Computed values

MoNbAl6 (No. 12) was studied in r²SCAN, where its heat of formation equals -0.40 eV per atom.
SrSnTe2 (No. 166) was studied in LDA (remark: doubtful: it includes the strain energy of another functional's geometry), where its heat of formation equals -0.94 eV per atom.